NiAu3 (space group C2/m) / DFT (r2SCAN) / near-Fermi-level density of states (DOS, window half-width ≈ 0.4 eV): 0.684 states/eV per atom
orthorhombic Cu3SbTe4 (space group Pmn21, orthorhombic) / DFT (PBEsol) / near-Fermi-level density of states (DOS, window half-width ≈ 0.4 eV): 0.430 states/eV per atom